{"compound": "tetragonal Na3SbS4", "space_group": "P-421c", "method": "PBE+D3", "highest phonon at Γ with LO-TO splitting [cm⁻¹]": 389}
{"compound": "stannite-type Cu2CoSnS4", "method": "r2SCAN, harmonic", "remark": "with Born charges and ε∞ in PBEsol+U", "highest phonon at Γ with LO-TO splitting [cm⁻¹]": 345}
{"compound": "Ruddlesden-Popper Sr2TiO4", "space_group": "I4/mmm", "method": "DFT-PBEsol", "highest phonon at Γ with LO-TO splitting [cm⁻¹]": 724}
{"compound": "zinc-blende AlAs", "experiment": "zone-centre LO phonon = 404 cm⁻¹ (298 K, approximate value, Raman scattering)", "method": "r2SCAN+D3", "highest phonon at Γ with LO-TO splitting [cm⁻¹]": 404, "LO phonon at Γ [cm⁻¹]": 404}
{"compound": "zinc-blende InSb", "experiment": "zone-centre LO phonon = 24.2 meV, or 195 cm⁻¹ (zincblende, 300 K)", "method": "HSE06+D3", "highest phonon at Γ with LO-TO splitting [cm⁻¹]": 200, "LO phonon at Γ [cm⁻¹]": 200}
{"compound": "galena (PbS)", "space_group": "Fm-3m", "experiment": "zone-centre LO phonon = 212 cm⁻¹ (single crystal, 298 K, infrared reflectivity oscillator fit)", "method": "PBE0", "highest phonon at Γ with LO-TO splitting [cm⁻¹]": 232, "LO phonon at Γ [cm⁻¹]": 232}
{"compound": "Sc3CrO6", "space_group": "R-3", "method": "r2SCAN+rVV10", "remark": "with HSE06's ε∞", "highest phonon at Γ with LO-TO splitting [cm⁻¹]": 763}
{"compound": "K2SO4", "space_group": "Pnma", "method": "DFT (LDA)", "highest phonon at Γ with LO-TO splitting [cm⁻¹]": 1193}
{"compound": "3C-SiC", "space_group": "F-43m", "experiment": "zone-centre LO phonon = 971 cm⁻¹ (3C, single crystal, 298 K, Raman)", "method": "RPBE", "highest phonon at Γ with LO-TO splitting [cm⁻¹]": 933, "LO phonon at Γ [cm⁻¹]": 933}
{"compound": "SiP2O7", "space_group": "Pa-3", "method": "DFT-r2SCAN", "highest phonon at Γ with LO-TO splitting [cm⁻¹]": 1361}
{"compound": "zircon-type YVO4", "method": "r2SCAN+rVV10", "highest phonon at Γ with LO-TO splitting [cm⁻¹]": 974}
{"compound": "B1 KCl", "experiment": "zone-centre LO phonon = 214 cm⁻¹ (infrared reflectivity oscillator fit)", "method": "r2SCAN+rVV10", "highest phonon at Γ with LO-TO splitting [cm⁻¹]": 216, "LO phonon at Γ [cm⁻¹]": 216}
{"compound": "3R-CuInO2", "method": "BLYP", "highest phonon at Γ with LO-TO splitting [cm⁻¹]": 640}
{"compound": "double perovskite Ba2MgWO6", "space_group": "Fm-3m", "method": "r2SCAN, harmonic", "highest phonon at Γ with LO-TO splitting [cm⁻¹]": 811}
{"compound": "fluorite ZrO2", "experiment": "zone-centre LO phonon = 680 cm⁻¹ (fluorite)", "method": "PBE+D3", "highest phonon at Γ with LO-TO splitting [cm⁻¹]": 645, "LO phonon at Γ [cm⁻¹]": 645}
{"compound": "cubic SrTiO3", "space_group": "Pm-3m", "method": "r2SCANh", "highest phonon at Γ with LO-TO splitting [cm⁻¹]": 787}
{"compound": "pyrophanite (MnTiO3)", "method": "r2SCAN+D4", "remark": "with HSE06's ε∞", "highest phonon at Γ with LO-TO splitting [cm⁻¹]": 774}
{"compound": "covellite CuS", "space_group": "P63/mmc", "method": "RPBE", "remark": "the same as without the splitting, since it is a metal in RPBE", "highest phonon at Γ with LO-TO splitting [cm⁻¹]": 418}
{"compound": "yttrium aluminum garnet (Y3Al5O12)", "method": "HSE06+D3", "highest phonon at Γ with LO-TO splitting [cm⁻¹]": 892}
{"compound": "rock-salt YbTe", "experiment": "zone-centre LO phonon = 145 cm⁻¹ (IR)", "method": "revPBE+D3", "remark": "the same as without the splitting, since it is a metal in revPBE+D3", "highest phonon at Γ with LO-TO splitting [cm⁻¹]": 131}
{"compound": "MgAl2O4 spinel", "space_group": "Fd-3m", "method": "PBE+D3", "highest phonon at Γ with LO-TO splitting [cm⁻¹]": 831}
{"compound": "Na2Ti3O7", "space_group": "P21/m", "method": "DFT-r2SCAN", "highest phonon at Γ with LO-TO splitting [cm⁻¹]": 953}
{"compound": "gamma-CuBr", "space_group": "F-43m", "experiment": "zone-centre LO phonon = 169 cm⁻¹ (from spacing of broad-band emission structure, low temperature, luminescence phonon structure)", "method": "DFT-PBE", "highest phonon at Γ with LO-TO splitting [cm⁻¹]": 145, "LO phonon at Γ [cm⁻¹]": 145}
{"compound": "rock-salt LaS", "space_group": "Fm-3m", "method": "r2SCAN+rVV10, harmonic", "remark": "the same as without the splitting, since it is a metal in r²SCAN+rVV10", "highest phonon at Γ with LO-TO splitting [cm⁻¹]": 264}